We ran HSE06 on Tl4Y7UCl28 in P1 and found that its calculated lowest direct bandgap is 2.54 eV and its calculated band gap in the presence of spin-orbit coupling is 2.30 eV. When SiSe2 in Fdd2 is calculated with r2SCAN+D4, the compression modulus is 22 GPa. When an Y6PtCu23Zn6(10-12) slab in P3m1 is calculated with PBEsol, the γ_surf is 1.6 J m⁻². When a β-Y2Si2O7(1 1 0) slab in C2/m (slab: large) is calculated with the study of adsorption in HSE06 (starting from r2SCAN's structures), the OH adsorption energy (HSE06) is 1.86 eV. When NaHoGe2Te4 in P21/m is calculated with HSE06 (remark: 4f levels left out), the calculated band gap is 1.2 eV. When a Li2Ta5Ru3Ir3Al2Sn3(1 0 0) slab in Imm2 is calculated with r2SCAN, the vacuum work function is 4.3 eV. When Ca3CuGa2P3S in R-3m (elements: metals) is calculated with r2SCAN, the lowest formation energy of an AB + BA antisite defect pair is 2.07 eV. When Ba2PbMoO6 in P21/c is calculated with r2SCAN+rVV10, the calculated band gap is 1.5 eV. We ran r2SCAN on the (210) surface of Nb5Pd4Au6 in P42/n and found that its γ_surf is 1.6 J m⁻². When NaWO3 in P-1 is calculated with r2SCAN, the modulus of rigidity (G) is 90 GPa and the Young's modulus E is 222 GPa. We ran r2SCAN+rVV10 on a neutral Te vacancy (V_Te) in Sr4GeTe2 in I-42d (tellurium chemical potential at its upper limit) and found that its formation energy is 4.5 eV. When Pt19Ag6Au5B4 in P1 is calculated with r2SCAN, the modulus of rigidity (G) is 36 GPa and the Young's modulus E is 102 GPa.